Calculated properties

tetragonal Ni3PtSi8 in P4/mmm, #123 | SevenNet-l3i5 (machine-learned potential) | elastic stiffness constant C44: 21.88 GPa
PtIr3Sn4 in R3 | PET-OMat-S (machine-learned potential) | elastic stiffness constant C44: 39.77 GPa
rhombohedral Bi2SnZn in R3m, #160 | PET-MAD-S 1.6 (machine-learned potential) | elastic stiffness constant C44: 13.62 GPa | Poisson's ratio (Hill): 0.298 | longitudinal sound velocity v_l (polycrystalline): 2.863 km/s | S-wave velocity of the polycrystalline material: 1.535 km/s | θ_D from the mean sound velocity: 156.6 K
ZrCr2MoN4 in P3m1 | PET-OMat-S (machine-learned potential) (remark: not the ground state) | elastic stiffness constant C44: 202.0 GPa | Poisson's ratio (Hill): 0.231 | longitudinal sound velocity v_l (polycrystalline): 7.738 km/s | S-wave velocity of the polycrystalline material: 4.578 km/s | θ_D from the mean sound velocity: 701.9 K
Heusler InAg2Li | r2SCAN meta-GGA | elastic stiffness constant C44: 42.65 GPa | Poisson's ratio (Hill): 0.370
rhombohedral Pb2TlCsF6 in R3, #146 | SevenNet-0 (machine-learned potential) | elastic stiffness constant C44: 13.07 GPa | Poisson's ratio (Hill): 0.348 | longitudinal sound velocity v_l (polycrystalline): 2.539 km/s | S-wave velocity of the polycrystalline material: 1.227 km/s | θ_D from the mean sound velocity: 145.3 K
trigonal PbSiGe2 in P3m1, #156 | MACE-MPA-0 (machine-learned potential) | elastic stiffness constant C44: 16.40 GPa
rhombohedral ordered Hf0.75Zr0.25Mo2 in R3m, #160 | PET-OMAD-S (machine-learned potential) | elastic stiffness constant C44: 42.45 GPa